At the GFN1-xTB (tight binding) level, WSSe (#156) (biaxially strained by +1.5% in the (0001) plane) (remark: doubtful: it relaxed to a cell whose proportions differ from the given one's by over 8%) shows a mean electron effective mass of 0.55 electron masses.
At the v2-sregTM level, FeTiO₃ (#221) (remark: doubtful) shows a net magnetic moment of 0.06 μB per atom.